Relaxed structures from a DFT study of Si on S's site in Zn4SeS3 (P-43m)

They can include metastable forms and reference structures, such as a clean host or a free molecule. Learned potentials proposed many of the starting structures, and made any amorphous part.

A periodic cell (S35Se12SiZn48, charge +2), relaxed in r2SCAN:
96
Lattice="5.4591 10.9182 5.4591 5.4591 5.4591 -10.9182 -5.4591 10.9182 -5.4591" pbc="T T T"
S 2.71 10.896 -13.6
S -0.041 13.664 -13.622
S 2.784 16.354 -13.55
Zn 3.817 12.506 -12.451
Zn 1.307 15.019 -12.292
Zn 1.731 20.488 -12.29
Se -0.106 16.529 -11.026
S 2.68 13.688 -10.885
S 2.787 19.072 -10.88
Se 5.489 21.829 -10.865
Se 5.479 5.632 -10.746
Se 5.532 10.371 -10.335
Zn -1.482 15.068 -9.568
Zn 1.268 12.385 -9.55
Zn 4.07 14.999 -9.502
Zn 1.352 17.784 -9.53
Zn 6.876 17.782 -9.486
Zn 4.061 20.459 -9.481
Zn 6.83 23.252 -9.472
Zn 6.921 12.276 -9.392
Zn 3.405 9.33 -9.308
Si 5.583 8.648 -8.616
S -2.731 10.966 -8.156
S 5.443 13.612 -8.197
S -0.039 13.768 -8.233
S 2.701 16.387 -8.225
S 5.422 19.092 -8.198
S 2.681 21.839 -8.203
S 2.503 11.012 -8.118
S 8.196 16.38 -8.139
Zn 3.831 6.95 -6.957
Zn -1.299 12.32 -6.916
Zn 4.025 12.313 -6.877
Zn 1.412 15.003 -6.856
Zn 6.838 14.968 -6.862
Zn 4.009 17.785 -6.871
Zn 1.368 20.441 -6.853
Zn 6.725 20.463 -6.871
Zn 3.979 23.259 -6.857
Zn 1.254 9.521 -6.795
Zn 9.493 17.805 -6.81
Se 5.464 10.8 -5.61
S 2.702 13.614 -5.466
S -2.535 13.667 -5.464
S 8.2 13.675 -5.451
Se 5.352 16.312 -5.501
S 7.964 19.038 -5.514
S 2.71 19.127 -5.463
Se 5.374 21.87 -5.459
S -2.755 8.213 -5.395
S 2.652 8.222 -5.447
Se -0.044 10.931 -5.386
Se 0.059 16.43 -5.44
Zn 1.376 6.813 -4.053
Zn 4.064 9.495 -4.077
Zn 6.854 12.293 -4.118
Zn 6.661 17.708 -4.08
Zn 3.998 20.452 -4.052
Zn -1.388 9.488 -4.004
Zn -3.717 12.323 -4.049
Zn 1.415 12.305 -4.027
Zn -1.255 15.005 -4.034
Zn 3.995 14.952 -4.048
Zn 9.499 15.015 -4.028
Zn 1.426 17.832 -4.006
S 5.418 13.589 -2.78
S 8.076 16.384 -2.77
S -0.009 2.759 -2.653
S 2.676 5.476 -2.657
S 0.015 8.14 -2.661
S 5.438 8.19 -2.728
S 2.75 10.886 -2.73
S 0.049 13.638 -2.683
S -2.519 16.446 -2.684
S 2.709 16.375 -2.705
S 5.378 19.112 -2.712
S 0.051 19.2 -2.657
Zn 4.075 6.861 -1.368
Zn 1.448 9.498 -1.363
Zn 4.053 12.288 -1.378
Zn 6.773 14.942 -1.427
Zn 1.426 14.973 -1.352
Zn 3.996 17.78 -1.37
Zn 1.465 3.982 -1.328
Zn -1.313 12.306 -1.349
Zn -1.273 17.863 -1.311
Zn 1.427 20.537 -1.31
Se 0.057 10.889 0.033
Se 5.444 10.911 0.037
S 2.752 13.642 0.037
S 8.125 13.679 0.002
Se 5.422 16.376 0.001
S 2.712 8.13 0.057
Zn 4.043 9.512 1.44
Zn 6.825 12.34 1.435
Zn 4.073 14.976 1.43

A periodic cell (S17Se6SiZn24, charge +4), relaxed in r2SCAN with forces of up to 0.13 eV/Å left:
48
Lattice="-5.4591 -5.4591 5.4591 -5.4591 5.4591 5.4591 -5.4591 0 -10.9182" pbc="T T T"
Zn -7.208 1.082 -6.544
Se -5.389 0.061 -5.493
S -8.165 -2.648 -5.449
S -8.236 2.752 -5.445
Se -10.865 -0.172 -5.348
Zn -9.392 -4.271 -4.127
Zn -6.55 -1.459 -4.085
Zn -12.315 4.048 -4.058
Zn -9.59 1.547 -4.048
Si -9.685 -1.751 -3.935
S -8.354 -0.256 -2.931
S -5.478 2.716 -2.763
S -2.74 -0.026 -2.687
S -10.932 2.768 -2.693
Zn -12.173 1.242 -1.58
Zn -6.813 -4.081 -1.373
Zn -4.02 -1.415 -1.358
Zn -9.485 4.061 -1.396
Zn -6.591 1.693 -1.093
Zn -9.203 -1.169 -0.971
Se -5.488 -0.066 0.011
Se -10.962 -0.01 0.03
Se -0.04 0.026 0.037
S -8.236 2.734 0.037
S -8.135 -2.804 0.069
Zn -12.339 -1.433 1.432
Zn -9.513 1.377 1.44
Zn -4.148 1.382 1.411
Zn -6.89 4.077 1.436
Zn -9.488 -4.077 1.479
Zn -6.854 -1.42 1.459
S -5.504 -2.779 2.743
S -8.2 -0.042 2.749
S -2.752 0.002 2.686
S -13.608 -0.013 2.765
S -10.859 2.684 2.793
S -5.491 2.705 2.757
Zn -4.06 -1.461 3.848
Zn -7.042 1.524 3.93
Zn -9.585 -1.396 4.03
Zn -6.889 -4.083 4.062
Zn -4.167 4.04 4.09
S -8.296 -2.805 5.412
Se -10.931 -0.045 5.482
S -8.178 2.696 5.521
Zn -7.413 -1.126 6.545
Zn -9.597 1.411 6.842
S -8.29 0.014 8.246

A periodic cell (S35Se12SiZn48, charge +4), relaxed in r2SCAN:
96
Lattice="5.4591 10.9182 5.4591 5.4591 5.4591 -10.9182 -5.4591 10.9182 -5.4591" pbc="T T T"
Zn 1.381 14.955 -12.344
Zn 1.724 20.672 -11.899
Se 0.028 16.409 -10.958
Se 5.428 5.487 -10.917
S 2.735 13.651 -10.914
S 2.804 19.032 -10.869
Zn 3.52 9.823 -9.841
Zn -1.395 14.976 -9.588
Si 6.73 9.157 -9.483
Zn 1.328 12.363 -9.55
Zn 4.076 15.013 -9.528
Zn 1.389 17.771 -9.473
Zn 4.079 20.433 -9.462
S 2.66 10.986 -8.153
S -0.006 13.714 -8.209
S 5.466 13.673 -8.187
S 2.727 16.363 -8.212
S 0.015 19.107 -8.186
S 5.451 19.077 -8.211
S 2.724 21.836 -8.206
S 5.463 24.555 -8.212
Zn -1.23 12.16 -7.07
Zn 1.33 9.515 -6.863
Zn 4.071 12.373 -6.87
Zn 1.44 14.99 -6.859
Zn 6.871 15.034 -6.863
Zn 4.03 17.774 -6.881
Zn 1.407 20.45 -6.861
Zn 6.77 20.431 -6.914
Zn 4.037 23.244 -6.888
Zn 3.672 6.554 -6.558
Se 5.428 10.928 -5.467
S 2.732 13.642 -5.476
S -2.701 13.744 -5.521
Se 0.05 16.435 -5.497
Se 5.428 16.376 -5.485
S 2.734 19.119 -5.486
S 8.109 19.056 -5.528
Se 5.444 21.856 -5.486
S 2.694 8.247 -5.449
Se -0.012 10.935 -5.438
S 8.161 13.682 -5.442
Zn 1.345 6.87 -4.089
Zn -1.417 9.502 -4.084
Zn -4.02 12.153 -4.067
Zn 1.469 12.291 -4.074
Zn -1.091 14.912 -4.126
Zn 4.048 14.981 -4.08
Zn 1.45 17.801 -4.067
Zn 6.76 17.785 -4.066
Zn 4.052 20.438 -4.109
Zn 4.087 9.495 -4.019
Zn 6.85 12.322 -4.026
Zn 9.519 14.989 -4.016
S 2.76 5.512 -2.809
S 5.423 13.635 -2.761
S 2.739 16.389 -2.754
S 8.12 16.373 -2.772
S 0.034 19.161 -2.763
S 2.712 21.852 -2.778
S 0.002 8.194 -2.724
S -2.704 10.918 -2.704
S 2.747 10.894 -2.745
S 0.08 13.599 -2.713
S 5.427 19.133 -2.742
Zn 1.444 4.035 -1.716
Zn -1.628 7.042 -1.632
Zn 4.067 6.864 -1.43
Zn 1.419 9.542 -1.402
Zn -1.324 12.293 -1.399
Zn 4.044 12.316 -1.42
Zn 6.788 14.934 -1.428
Zn 1.467 14.988 -1.427
Zn 4.038 17.79 -1.424
Zn 1.433 20.48 -1.4
Zn -1.086 18.126 -1.11
S 2.76 8.192 -0.025
Se 0.035 10.907 0.003
Se 5.451 10.921 -0.038
S 2.731 13.646 -0.022
S 8.18 13.669 -0.043
Se -0.012 16.331 -0.031
Se 5.448 16.395 -0.038
S 2.71 19.11 -0.011
Se 0.084 5.273 0.071
Zn 1.352 7.043 1.331
Zn 6.859 12.316 1.315
Zn 4.057 14.988 1.326
Zn 4.07 9.567 1.385
Zn 1.424 12.332 1.384
Zn 1.387 17.762 1.362
S 2.549 5.172 2.497
S 2.739 10.93 2.715
S 5.437 13.628 2.654
S 2.712 16.344 2.704
Zn 4.061 12.327 4.008

A periodic cell (S17Se6SiZn24, charge +4), relaxed in r2SCAN:
48
Lattice="-5.4591 -5.4591 5.4591 -5.4591 5.4591 5.4591 -5.4591 0 -10.9182" pbc="T T T"
Zn -9.398 3.931 -6.976
Zn -9.686 -1.685 -6.634
Zn -7.096 1.16 -6.485
S -8.042 -2.706 -5.47
Se -10.831 0.018 -5.466
Se -5.36 -0.006 -5.487
Se -10.939 -5.381 -5.395
S -8.208 2.773 -5.398
Zn -9.008 -4.372 -4.323
Zn -12.253 3.85 -4.08
Zn -6.692 -1.399 -4.01
Zn -9.477 1.385 -3.977
Si -12.074 -3.839 -3.845
S -8.078 0.003 -2.774
S -2.72 -0.039 -2.776
S -13.634 0.048 -2.655
S -10.84 2.729 -2.713
S -5.388 2.677 -2.741
Zn -4.009 -1.405 -1.408
Zn -12.171 1.395 -1.408
Zn -6.803 1.424 -1.388
Zn -9.435 4.037 -1.404
Zn -9.095 -1.117 -1.111
S -8.086 -2.781 0.005
Se -10.875 -0.055 -0.012
Se -5.44 -0.036 -0.034
S -8.152 2.707 -0.021
Zn -6.869 4.048 1.345
Zn -9.458 -4.052 1.378
Zn -12.208 -1.449 1.43
Zn -6.813 -1.4 1.388
Zn -9.471 1.402 1.37
Zn -4.293 1.413 1.406
S -2.595 0.129 2.578
S -5.402 -2.734 2.689
S -8.11 0.004 2.699
S -10.822 2.704 2.733
S -13.513 -0.049 2.782
S -5.496 2.77 2.77
Zn -6.829 -4.101 3.821
Zn -9.664 -1.197 3.815
Zn -12.183 1.409 4.067
Zn -6.861 1.393 4.061
Se -10.848 -0.039 5.487
S -8.167 2.705 5.452
S -8.055 -2.878 5.567
Zn -7.086 -1.055 6.638
Zn -9.476 1.394 6.835

A periodic cell (S35Se12SiZn48, charge +4), relaxed in r2SCAN:
96
Lattice="5.4591 10.9182 5.4591 5.4591 5.4591 -10.9182 -5.4591 10.9182 -5.4591" pbc="T T T"
S 0.033 13.583 -13.61
Zn 1.413 14.934 -12.31
Zn 1.784 20.755 -11.997
Se 0.023 10.912 -10.866
S -2.685 13.619 -10.884
S 2.757 13.651 -10.913
Se 0.036 16.384 -10.938
S 2.776 19.061 -10.897
Se 5.393 5.535 -10.778
S 2.895 7.989 -10.682
Zn 3.752 9.938 -9.762
Zn 1.391 12.403 -9.514
Zn 6.884 12.363 -9.486
Zn -1.386 15.009 -9.502
Zn 4.069 15.009 -9.513
Zn 1.399 17.783 -9.48
Zn 4.082 20.421 -9.498
Si 4.219 6.953 -9.198
S -2.718 10.948 -8.166
S 0.011 13.694 -8.195
S 5.464 13.661 -8.199
S 2.731 16.382 -8.191
S 0.001 19.092 -8.178
S 5.47 19.062 -8.195
S 2.735 21.816 -8.191
S -0.065 8.218 -8.138
S 2.664 10.98 -8.128
Zn 6.598 20.711 -7.162
Zn -1.321 12.338 -6.889
Zn 4.079 12.377 -6.861
Zn 6.855 14.971 -6.877
Zn 4.008 17.79 -6.855
Zn 1.386 20.428 -6.867
Zn 1.354 9.521 -6.843
Zn 1.423 14.995 -6.844
Zn 4.046 23.182 -6.841
Zn 3.961 6.793 -6.659
Se 0.023 5.482 -5.454
S 2.712 8.22 -5.455
Se 5.423 10.89 -5.487
S 2.73 13.642 -5.46
S 8.159 13.596 -5.495
S -2.659 13.697 -5.493
Se 5.41 16.343 -5.508
Se 0.027 16.388 -5.452
S 2.717 19.121 -5.454
S -2.715 8.2 -5.419
Se 0.003 10.934 -5.446
Zn -3.542 12.013 -4.339
Zn 1.431 12.308 -4.054
Zn 6.843 12.268 -4.054
Zn 9.514 14.694 -4.051
Zn 4.023 14.972 -4.061
Zn 1.416 17.773 -4.058
Zn 4.023 20.43 -4.069
Zn 1.433 6.844 -4.03
Zn -1.308 9.482 -4.04
Zn 4.076 9.5 -4.012
Zn -1.3 14.974 -4.038
Zn 6.559 17.735 -4.014
S 8.201 16.377 -2.85
S 0.028 2.746 -2.762
S 5.448 13.623 -2.762
S -2.666 16.394 -2.763
S -2.668 5.477 -2.733
S 2.748 5.455 -2.71
S 0.051 8.17 -2.717
S -2.644 10.865 -2.664
S 2.736 10.899 -2.735
S 0.047 13.641 -2.722
S 2.733 16.382 -2.724
S -0.001 19.131 -2.73
Zn 1.588 20.258 -1.568
Zn 1.413 4.045 -1.438
Zn -1.353 6.895 -1.384
Zn 4.083 6.851 -1.373
Zn 1.438 9.513 -1.383
Zn -1.296 12.33 -1.377
Zn 4.045 12.29 -1.414
Zn 1.425 14.98 -1.396
Zn 4.027 17.746 -1.379
Zn -1.339 17.777 -1.397
Zn 6.655 14.714 -1.179
Se 0.064 5.458 0.004
S 2.748 8.174 0.008
Se 0.036 10.9 0.012
Se 5.463 10.919 -0.015
S 2.755 13.647 -0.012
Se 0.014 16.359 0.01
Zn 4.064 9.524 1.357
Zn 1.432 12.321 1.359
Zn 6.859 12.277 1.383
Zn 4.058 14.973 1.363
Zn 1.416 17.75 1.377
S 2.726 10.903 2.717
Zn 4.104 12.294 3.854

A periodic cell (S17Se6SiZn24, charge +4), relaxed in r2SCAN:
48
Lattice="-5.4591 -5.4591 5.4591 -5.4591 5.4591 5.4591 -5.4591 0 -10.9182" pbc="T T T"
Zn -7.111 1.029 -6.707
S -8.06 2.902 -5.689
S -8.128 -2.671 -5.473
Se -10.882 -0.04 -5.489
Se -5.36 0.041 -5.537
Zn -9.135 -4.366 -4.395
Zn -6.694 -1.41 -4.128
Zn -9.722 1.145 -3.827
S -2.695 -0.024 -2.78
S -8.014 0.053 -2.833
S -10.863 2.794 -2.807
S -13.625 -0.021 -2.64
Si -12.17 -1.576 -1.745
Zn -12.278 1.622 -1.473
Zn -4.013 -1.384 -1.447
Zn -6.725 1.45 -1.402
Zn -9.461 4.063 -1.449
Zn -8.903 -1.1 -1.138
Se -10.947 -0.135 -0.246
S -8.169 2.706 -0.085
S -8.061 -2.799 -0.006
Se -5.431 -0.04 -0.044
Zn -4.095 1.396 1.344
Zn -6.866 4.049 1.346
Zn -9.442 -4.061 1.387
Zn -6.77 -1.417 1.4
Zn -12.2 -1.426 1.52
Zn -9.278 1.543 1.529
S -2.792 -0.057 2.647
S -5.438 -2.762 2.739
S -10.815 -2.748 2.693
S -8.147 -0.051 2.688
S -13.554 -0.016 2.709
S -10.857 2.707 2.674
S -5.504 2.678 2.667
Zn -6.889 -4.062 3.99
Zn -4.058 -1.455 4.01
Zn -9.48 -1.392 4.033
Zn -12.194 1.379 4.019
Zn -6.861 1.367 4.029
Zn -4.364 4.096 3.994
S -8.204 -2.774 5.417
Se -10.878 -0.05 5.439
S -8.149 2.718 5.406
Se -5.512 -5.387 5.494
Zn -6.987 -1.347 6.629
Zn -9.661 1.571 6.656
Zn -6.883 4.043 6.803

A periodic cell (S35Se12SiZn48, charge +4), relaxed in r2SCAN:
96
Lattice="5.4591 10.9182 5.4591 5.4591 5.4591 -10.9182 -5.4591 10.9182 -5.4591" pbc="T T T"
Zn 1.389 14.96 -12.353
Zn 4.033 12.306 -12.294
Zn 1.955 20.763 -12.017
Se 5.437 5.487 -10.892
S 2.755 13.695 -10.925
Se 0.035 16.388 -10.912
S 2.814 19.067 -10.869
Zn 4.007 9.56 -9.683
Zn 1.204 12.544 -9.722
Zn -1.416 14.962 -9.53
Zn 4.077 15.051 -9.536
Zn 1.409 17.797 -9.48
Zn 4.167 20.441 -9.473
S -2.725 10.946 -8.173
S 0.004 13.695 -8.167
S 5.498 13.715 -8.223
S 2.747 16.406 -8.195
S 0.019 19.102 -8.162
S 5.508 19.106 -8.161
S 2.731 21.809 -8.205
S 5.458 24.546 -8.179
S 2.721 10.964 -8.081
Si 4.197 9.461 -7.204
Zn 1.106 9.583 -6.923
Zn -1.384 12.331 -6.891
Zn 4.06 12.619 -6.869
Zn 1.421 15.038 -6.862
Zn 6.884 15.037 -6.863
Zn 4.07 17.811 -6.859
Zn 6.892 20.456 -6.871
Zn 4.062 23.208 -6.855
Zn 1.401 20.452 -6.814
Zn 3.732 6.433 -6.636
S 2.901 8.399 -5.725
Se 5.391 10.833 -5.629
S 8.205 13.648 -5.5
S -2.682 13.693 -5.466
Se 0.031 16.405 -5.457
Se 5.449 16.381 -5.477
S 2.734 19.117 -5.469
S 8.188 19.088 -5.451
Se 5.463 21.809 -5.453
S 2.739 24.559 -5.468
S -2.74 8.206 -5.443
Se -0.04 10.958 -5.399
S 2.708 13.701 -5.423
Zn -3.68 12.006 -4.366
Zn 9.552 14.927 -4.064
Zn -1.303 14.975 -4.07
Zn 1.426 17.796 -4.053
Zn 6.811 17.784 -4.09
Zn 3.999 20.454 -4.065
Zn -1.394 9.46 -4.046
Zn 1.419 12.331 -4.043
Zn 4.062 15.034 -4.047
Zn 4.111 9.551 -3.871
Zn 7.06 12.505 -3.895
Zn 1.123 6.569 -3.755
S 5.427 13.619 -2.761
S 8.107 16.301 -2.804
S -2.626 16.449 -2.782
S 5.4 19.087 -2.773
S 0.012 2.756 -2.743
S -2.702 5.467 -2.727
S 2.768 5.45 -2.695
S 0.01 8.202 -2.677
S -2.676 10.902 -2.684
S 2.731 10.931 -2.718
S 0.039 13.662 -2.724
S 2.731 16.392 -2.721
S 0.05 19.155 -2.739
Zn 1.389 4.031 -1.401
Zn 4.072 6.874 -1.35
Zn 1.441 9.519 -1.357
Zn -1.307 12.319 -1.411
Zn 4.067 12.315 -1.359
Zn 6.82 14.901 -1.393
Zn 1.426 14.995 -1.389
Zn -1.279 17.835 -1.409
Zn 4.002 17.801 -1.397
Zn 1.41 20.465 -1.393
Se 0.04 5.47 0.028
S 2.76 8.205 0.021
Se 0.048 10.937 0.003
Se 5.474 10.937 0.012
S 2.743 13.658 -0.005
Se 0.027 16.389 0.005
Se 5.463 16.391 -0.046
Zn 1.427 6.907 1.402
Zn 4.084 9.549 1.414
Zn 1.436 12.332 1.411
Zn 6.869 12.326 1.41
Zn 4.052 14.975 1.38
Zn 1.418 17.775 1.413
S 2.763 10.942 2.74
Zn 4.09 12.347 4.028

A periodic cell (S17Se6SiZn24, charge +1, atomic moments summing to 0.5 μB), relaxed in r2SCAN with forces of up to 0.11 eV/Å left:
48
Lattice="-5.4591 -5.4591 5.4591 -5.4591 5.4591 5.4591 -5.4591 0 -10.9182" pbc="T T T"
Zn -6.854 1.262 -6.972
S -8.04 -2.664 -5.589
S -8.205 2.642 -5.565
Se -10.857 -0.005 -5.456
Se -5.546 -0.01 -5.312
Zn -9.426 -4.071 -4.55
Zn -9.475 1.408 -4.03
Zn -6.878 -1.43 -3.935
S -10.871 2.771 -2.77
S -2.75 -0.04 -2.714
S -8.148 0.063 -2.7
S -8.718 -4.932 -2.454
Si -10.346 -3.271 -2.404
Zn -12.228 1.394 -1.502
Zn -9.356 -1.405 -1.395
Zn -4.078 -1.417 -1.376
Zn -6.877 1.45 -1.364
Zn -6.92 -3.941 -1.27
Zn -9.645 4.104 -1.301
Se -10.865 0.017 -0.05
Se -5.476 0.011 -0.013
S -8.235 2.765 -0.006
S -8.14 -2.651 0.21
Zn -12.005 -1.76 1.001
Zn -9.497 -4.082 1.441
Zn -9.523 1.424 1.432
Zn -4.085 1.385 1.38
Zn -6.889 4.051 1.401
Zn -6.805 -1.32 1.505
S -10.922 -2.719 2.744
S -2.786 -0.051 2.671
S -5.471 2.711 2.693
S -5.452 -2.741 2.752
S -8.183 0.058 2.768
S -10.942 2.69 2.791
Zn -6.879 -4.073 3.997
Zn -4.048 -1.422 4.023
Zn -9.551 -1.335 4.02
Zn -4.059 4.008 3.987
Zn -6.837 1.427 4.083
S -8.243 -2.758 5.389
Se -5.502 5.386 5.356
Se -10.972 0 5.45
S -8.191 2.716 5.469
Zn -7.15 -1.161 6.542
Zn -9.565 1.413 6.831
Zn -6.875 4.045 6.858
S -8.201 0.008 8.178

A periodic cell (S17Se6SiZn24, charge +3, atomic moments summing to 0.5 μB), relaxed in r2SCAN with forces of up to 0.11 eV/Å left:
48
Lattice="-5.4591 -5.4591 5.4591 -5.4591 5.4591 5.4591 -5.4591 0 -10.9182" pbc="T T T"
S -8.123 0.028 -8.186
Zn -9.441 -1.418 -6.925
Zn -6.975 1.44 -6.742
S -8.136 -2.732 -5.477
Se -10.85 -0.034 -5.52
Se -5.447 0.035 -5.528
S -8.337 2.632 -5.286
Zn -9.157 -4.401 -4.368
Zn -6.74 -1.425 -4.1
Zn -12.301 4.054 -4.038
Zn -9.606 1.272 -3.924
S -2.686 -0.051 -2.796
S -8.063 -0.011 -2.78
S -5.407 2.658 -2.758
S -10.926 2.707 -2.718
S -13.341 -0.422 -2.528
Si -11.603 -1.721 -1.937
Zn -3.994 -1.422 -1.463
Zn -6.757 1.376 -1.39
Zn -12.247 1.457 -1.38
Zn -9.53 4.033 -1.395
Zn -9.009 -1.223 -1.193
Se -10.959 -0.233 -0.061
S -8.161 2.685 -0.062
S -8.069 -2.832 0.028
Se -5.404 -0.081 -0.032
Zn -9.491 -4.122 1.38
Zn -6.775 -1.43 1.408
Zn -4.055 1.323 1.391
Zn -6.839 4.01 1.367
Zn -12.386 -1.579 1.519
Zn -9.343 1.45 1.458
S -5.394 -2.765 2.742
S -8.147 -0.061 2.697
S -10.863 2.664 2.677
S -5.443 2.673 2.672
S -13.6 -0.046 2.762
Zn -6.83 -4.127 3.964
Zn -9.503 -1.454 3.97
Zn -12.218 1.343 4.031
Zn -6.817 1.365 3.996
Zn -4.174 3.865 4.157
S -8.227 -2.863 5.346
Se -10.848 -0.087 5.436
S -8.099 2.72 5.414
Se -5.464 5.447 5.445
Zn -7.129 -1.227 6.346
Zn -9.732 1.661 6.54

A periodic cell (S35Se12SiZn48, charge +3, atomic moments summing to 0.5 μB), relaxed in r2SCAN:
96
Lattice="5.4591 10.9182 5.4591 5.4591 5.4591 -10.9182 -5.4591 10.9182 -5.4591" pbc="T T T"
S -0.008 13.627 -13.616
Zn 4.026 12.31 -12.328
Zn 1.361 14.992 -12.336
Zn 1.755 20.579 -12.274
S -2.724 13.643 -10.921
S 2.743 13.684 -10.915
Se -0.003 16.413 -10.922
Se 5.448 16.356 -10.868
S 2.745 19.076 -10.906
Zn 3.724 9.739 -10.025
Zn 1.058 12.668 -9.829
Zn 6.867 12.339 -9.488
Zn -1.457 15.027 -9.542
Zn 4.05 14.997 -9.46
Zn 1.376 17.781 -9.479
Zn 6.871 17.754 -9.499
Zn 4.095 20.429 -9.516
Zn 6.864 23.238 -9.502
S -2.741 10.927 -8.166
S 5.469 13.636 -8.163
S -0.03 13.709 -8.168
S 8.192 16.342 -8.182
S 2.725 16.395 -8.173
S 5.432 19.071 -8.199
S 2.74 21.785 -8.163
S 8.18 21.827 -8.176
S 2.742 5.507 -8.14
S -0.002 19.068 -8.119
S 3.119 10.464 -7.919
Si 4.795 9.19 -7.212
Zn -1.375 12.294 -6.897
Zn 1.418 15.013 -6.855
Zn 6.807 20.419 -6.947
Zn 6.87 14.991 -6.829
Zn 4.057 17.776 -6.825
Zn 1.392 20.422 -6.799
Zn 4.055 23.201 -6.839
Zn 3.909 6.88 -6.67
Zn 1.274 9.332 -6.697
Zn 4.152 12.426 -6.746
Se 0.001 10.93 -5.451
S 2.704 13.627 -5.455
S 8.088 19.004 -5.543
S -2.747 8.193 -5.445
Se 5.394 10.748 -5.395
S 8.197 13.641 -5.433
S -2.674 13.652 -5.444
Se 0.03 16.361 -5.43
Se 5.442 16.352 -5.45
Se 10.879 16.373 -5.428
S 2.736 19.097 -5.431
Se 5.461 21.774 -5.428
S 2.571 8.106 -5.216
Zn -3.702 11.974 -4.36
Zn -1.376 9.466 -4.065
Zn 4.03 14.973 -4.064
Zn 1.404 12.299 -4.025
Zn -1.312 14.946 -4.039
Zn 9.509 14.973 -3.985
Zn 6.796 17.727 -4.013
Zn 1.414 17.769 -4.031
Zn 4.01 20.412 -4.007
Zn 1.267 6.719 -3.879
Zn 7.008 12.407 -3.902
Zn 3.927 9.4 -3.84
S -2.615 16.455 -2.77
S 2.728 5.415 -2.654
S -0.037 8.191 -2.663
S -2.682 10.887 -2.685
S 2.704 10.931 -2.658
S 0.025 13.629 -2.693
S 5.448 13.627 -2.742
S 2.722 16.35 -2.716
S 0.019 19.121 -2.731
S 5.424 19.073 -2.704
Zn 1.409 3.98 -1.397
Zn -1.346 12.307 -1.373
Zn 4.079 12.315 -1.356
Zn 1.424 14.963 -1.366
Zn 6.845 14.976 -1.381
Zn 4.012 17.744 -1.371
Zn -1.309 17.821 -1.356
Zn 1.383 20.429 -1.401
Zn 4.059 6.82 -1.33
Zn 1.384 9.517 -1.338
Se 0.047 5.466 -0.015
S 2.723 8.17 0.018
Se 5.468 10.915 0.027
S 2.725 13.623 0.025
Se 5.427 16.346 0.018
Se 0.02 16.37 0.019
Zn 4.058 9.5 1.391
Zn 6.87 12.32 1.409
Zn 4.034 14.951 1.401
S 5.46 13.636 2.736
Zn 4.08 12.289 4.002

A periodic cell (S17Se6SiZn24, charge +3, atomic moments summing to 0.5 μB), relaxed in r2SCAN with forces of up to 0.10 eV/Å left:
48
Lattice="-5.4591 -5.4591 5.4591 -5.4591 5.4591 5.4591 -5.4591 0 -10.9182" pbc="T T T"
Zn -7.164 0.871 -6.646
S -7.778 2.966 -5.916
Se -5.373 -0.024 -5.475
S -8.214 -2.662 -5.449
Zn -9.182 -4.39 -4.381
Zn -6.767 -1.437 -4.087
Zn -9.813 1.068 -3.739
S -8.1 -0.017 -2.752
S -10.923 2.761 -2.769
S -2.702 -0.02 -2.736
Si -11.572 -1.793 -1.751
Zn -4.059 -1.396 -1.462
Zn -12.442 1.565 -1.499
Zn -6.794 1.431 -1.383
Zn -9.491 4.004 -1.428
Zn -9.149 -1.402 -1.271
Se -10.961 0.031 -0.178
S -8.068 -2.817 0.046
Se -5.441 -0.018 -0.044
Se -0.028 -0.009 -0.005
S -8.165 2.725 -0.04
Zn -9.452 -4.077 1.426
Zn -6.817 -1.353 1.403
Zn -4.093 1.412 1.352
Zn -9.37 1.471 1.445
Zn -6.845 4.067 1.382
Zn -12.153 -1.376 1.492
S -2.82 -0.114 2.639
S -10.845 -2.758 2.718
S -5.523 -2.736 2.718
S -13.598 -0.057 2.718
S -8.187 -0.02 2.711
S -10.898 2.678 2.673
S -5.471 2.702 2.697
Zn -4.151 -1.467 4.014
Zn -12.237 1.359 4.031
Zn -6.883 1.417 4.032
Zn -6.886 -4.046 4.051
Zn -9.47 -1.413 4.082
Se -10.909 -0.045 5.425
Se -5.468 -0.009 5.436
S -8.208 2.737 5.385
S -8.149 -2.724 5.513
Zn -9.648 1.526 6.72
Zn -7.021 -1.223 6.849
Zn -6.89 4.003 6.776
S -8.345 0.206 8.126
Zn -9.634 -1.3 9.348

A periodic cell (S17Se6SiZn24, charge +2), relaxed in r2SCAN with forces of up to 0.11 eV/Å left:
48
Lattice="-5.4591 -5.4591 5.4591 -5.4591 5.4591 5.4591 -5.4591 0 -10.9182" pbc="T T T"
S -7.805 0.166 -8.376
Zn -9.716 -1.711 -6.561
Zn -6.973 1.5 -6.572
Se -5.427 0.027 -5.499
S -8.17 -2.81 -5.356
Se -10.882 -0.014 -5.384
S -8.275 2.778 -5.318
Zn -9.66 -4.24 -4.159
Zn -6.792 -1.418 -4.071
Zn -12.426 -1.144 -3.918
Zn -9.525 1.388 -3.938
Si -11.865 -3.507 -3.5
S -2.682 -0.057 -2.812
S -8.087 0.009 -2.747
S -10.909 2.72 -2.683
Zn -3.983 -1.449 -1.475
Zn -12.298 1.434 -1.362
Zn -6.773 1.421 -1.393
Zn -9.474 4.071 -1.433
Zn -9.112 -1.109 -1.081
Se -5.375 -0.054 -0.075
S -8.159 2.713 -0.053
S -8.081 -2.783 0.015
Se -10.922 -0.045 -0.011
Zn -4.011 1.318 1.317
Zn -9.484 1.404 1.339
Zn -9.464 -4.088 1.379
Zn -6.763 -1.402 1.375
Zn -6.813 3.981 1.354
Zn -12.305 -1.397 1.457
S -5.394 2.599 2.62
S -10.849 -2.754 2.703
S -5.406 -2.738 2.696
S -13.657 0.019 2.699
S -8.102 0.005 2.655
S -10.864 2.699 2.684
Zn -9.642 -1.179 3.815
Zn -6.732 -4.228 3.931
Zn -3.962 3.873 3.889
Zn -12.269 1.376 3.991
Zn -6.795 1.365 4.025
Se -5.365 5.208 5.218
S -8.136 2.682 5.392
Se -10.884 -0.017 5.454
S -7.803 -2.918 5.608
Zn -6.722 3.939 6.723
Zn -9.483 1.437 6.79
S -8.268 0.125 8.269
